DFT results

K2GaSbBr6 (R3)
functional: r2SCAN shifted to the HSE06 gap with spin–orbit coupling
refractive index perpendicular to the c axis at 589 nm: 2.92
index of refraction along c at a wavelength of 589 nm: 2.89

Ba3FeGe5O14 (C2)
functional: r2SCAN+U shifted to the HSE06 gap
refractive index at 589 nm nearly parallel to a*: 1.85
n (E ∥ b, λ = 589 nm): 1.85
n(589 nm) at 4° from c: 1.89

CdSiSb2 (I-42d)
functional: r2SCAN+rVV10 shifted to the HSE06 gap
refractive index perpendicular to the c axis at 589 nm: 4.98
index of refraction along c at a wavelength of 589 nm: 4.16

Ba2SrBi2 (Cmc21)
functional: r2SCAN+rVV10 shifted to the HSE06 gap
refractive index na at 589 nm: 3.62
n (E ∥ b, λ = 589 nm): 4.07
index of refraction along c at a wavelength of 589 nm: 4.20

Cs2MgI3Br (Immm)
functional: r2SCAN shifted to the HSE06 gap with spin–orbit coupling
refractive index na at 589 nm: 1.87
n (E ∥ b, λ = 589 nm): 1.90
index of refraction along c at a wavelength of 589 nm: 1.91

TlPuSe2 (R-3m)
functional: r2SCAN+rVV10 shifted to the HSE06 gap
refractive index perpendicular to the c axis at 589 nm: 2.89
index of refraction along c at a wavelength of 589 nm: 2.65

Ac2MnInO6 (C2/m)
functional: r2SCAN+U shifted to the HSE06 gap
index of refraction at 55° to the a-axis for a wavelength of 589 nm: 2.13
n (E ∥ b, λ = 589 nm): 2.18
n(589 nm) at 22° from c: 2.24

C16H14CdN2O6 (C2/c)
functional: r2SCAN+rVV10 shifted to the HSE06 gap
refractive index na at 589 nm: 1.62
n (E ∥ b, λ = 589 nm): 1.99
refractive index at 589 nm normal to the ab plane: 2.12

Ba3YU2O9 (Cm)
functional: r2SCAN+U shifted to the HSE06 gap
index of refraction at 24° to the a-axis for a wavelength of 589 nm: 2.10
n(589 nm) at 23° from c: 2.17
n (E ∥ b, λ = 589 nm): 2.22

Li3Y2ScTe6 (C2/m)
functional: r2SCAN+rVV10 shifted to the HSE06 gap
refractive index at 589 nm normal to the ab plane: 3.05
n (E ∥ b, λ = 589 nm): 3.40
refractive index na at 589 nm: 3.40

Ca4CdF10 (R-3m)
functional: r2SCAN shifted to the HSE06 gap
refractive index perpendicular to the c axis at 589 nm: 1.50
index of refraction along c at a wavelength of 589 nm: 1.49

NaSrCuS2 (P2/c)
functional: r2SCAN shifted to the HSE06 gap
index of refraction along c at a wavelength of 589 nm: 2.08
n (E ∥ b, λ = 589 nm): 2.18
refractive index at 589 nm normal to the bc plane: 2.22